First-principles data

PET-OMAD-S (machine-learned potential) run on rhombohedral HfTi4N5 (space group R-3m), point defect V_N (q = 0) (site 1 of 3), 40-atom cell, from the pure elements finished: E_form = 3.09 eV
vdW-DF-C09 run on W3MoS2Se6 (space group P3m1), neutral O interstitial, 36-atom cell, from the pure elements (remark: doubtful: it includes the strain energy of another functional's geometry) finished: E_form = -0.04 eV
rev-vdW-DF2 run on monoclinic BiSbSeTe2 (space group Cm), point defect V_Se (q = 0) (6-fold site), 30-atom cell, from the pure elements finished: E_form = 2.07 eV
PET-OMat-S (machine-learned potential) run on rhombohedral SnCdSeTe (space group R3m), point defect V_Sn (q = 0), 28-atom cell, from the pure elements finished: E_form = 0.71 eV
optB88-vdW run on TaNb2CN2 (space group Immm), neutral Nb vacancy, 30-atom cell, from the pure elements (remark: doubtful: it includes the strain energy of another functional's geometry) finished: E_form = 0.67 eV
PET-OMAD-S (machine-learned potential) run on orthorhombic TiTaAl6 (space group Cmmm), point defect V_Ta (q = 0), 32-atom cell, from the pure elements finished: E_form = 2.05 eV
MACE-MPA-0+D3(BJ) (machine-learned potential) run on trigonal TiSnS3Se (space group P3m1), point defect O_i (q = 0), under +1.6% of biaxial strain in the (0001) plane, 24-atom cell, from the pure elements (remark: doubtful: the cells may differ in a second way, such as a distortion that only some of them made, so their differences needn't come from the stated change) finished: E_form = -1.58 eV
RPBE run on monoclinic Cd5Se2Te3 (space group Cm), point defect V_Te (q = 0) (site 2 of 3), 30-atom cell, from the pure elements (remark: doubtful: it includes the strain energy of another functional's geometry) finished: E_form = 2.08 eV
PET-OMat-S (machine-learned potential) run on rhombohedral Mg2AgCuSb2 (space group R3m), point defect V_Ag (q = 0), 24-atom cell, from the pure elements finished: E_form = 0.06 eV
PET-MAD-S 1.6 (machine-learned potential) run on orthorhombic pentatantalum trisilicide (space group Fmmm), point defect V_Si (q = 0) (10-fold site), 32-atom cell, Si-rich finished: E_form = 3.85 eV
optB88-vdW run on trigonal Pt2SSe3 (space group P3m1), point defect V_S (q = 0), 24-atom cell, from the pure elements (remark: doubtful: it includes the strain energy of another functional's geometry) finished: E_form = 2.00 eV
r2SCAN run on Sc5N4P (space group R-3m), neutral Sc vacancy (site 3 of 3), 30-atom cell, from the pure elements finished: E_form = 6.72 eV
rev-vdW-DF2 run on trigonal PbCdSnTe3 (space group P3m1), point defect Pb_i (q = 0), 24-atom cell, from the pure elements (remark: doubtful: it includes the strain energy of another functional's geometry) finished: E_form = 1.28 eV
r2SCAN run on α′-Ag3In, point defect In_Ag (q = 0), 32-atom cell, Ag-rich (remark: doubtful) finished: E_form = 0.33 eV
PBEsol run on monoclinic La2LuScO6 (space group Pm), point defect V_O (q = 0) (site 1 of 6), 30-atom cell, from the pure elements (remark: doubtful) finished: E_form = 6.22 eV
PET-MAD-S 1.6 (machine-learned potential) run on rhombohedral HfZrC2 (space group R-3m), point defect V_Zr (q = 0), 28-atom cell, from the pure elements finished: E_form = 8.98 eV
LDA run on α-silicon nitride (space group P31c), point defect V_Si (q = 0) (site 2 of 2), 28-atom cell, N-rich (remark: doubtful: it includes the strain energy of another functional's geometry) finished: E_form = 8.51 eV
revPBE+D3 run on orthorhombic Al3PAs2 (space group C222), point defect Li_i (q = 0), 24-atom cell, from the pure elements (remark: doubtful: it includes the strain energy of another functional's geometry) finished: E_form = 0.41 eV
PBEsol run on triclinic CoNiSi4 (space group P-1), point defect Ni_Si (q = 0) (next to 1 Co and 3 Ni), 36-atom cell, from the pure elements finished: E_form = 0.94 eV
PET-MAD-S 1.6 (machine-learned potential) run on trigonal Ga4Se3S (space group P3m1), point defect Ga_S (q = 0), 32-atom cell, from the pure elements (remark: doubtful: it includes the strain energy of another functional's geometry) finished: E_form = 3.43 eV
r2SCAN run on InGa4Sb5 (space group Cm), neutral Sb vacancy (site 1 of 5), 30-atom cell, from the pure elements (remark: doubtful: it includes the strain energy of another functional's geometry) finished: E_form = 3.08 eV
PBE run on orthorhombic bismuth sulfoiodide (space group Pnma), point defect V_I (q = 0), 24-atom cell, from the pure elements finished: E_form = 1.84 eV
MACE-MPA-0+D3(BJ) (machine-learned potential) run on monoclinic PbCd2Zn3Se6 (space group Cm), point defect V_Cd (q = 0) (site 2 of 2), 36-atom cell, from the pure elements finished: E_form = 1.71 eV
PBE+D3(BJ) run on trigonal InGa3Al2N6 (space group P3m1), point defect V_N (q = 0) (site 1 of 6), 36-atom cell, from the pure elements (remark: doubtful: it includes the strain energy of another functional's geometry) finished: E_form = 3.98 eV